crystal & symmetry & functional & volume [Å³ per atom] \\
\hline
trigonal Tl$_2$Sc$_3$Zr$_2$N$_4$ & P$\bar{3}$m1 & r2SCAN & 14.8 \\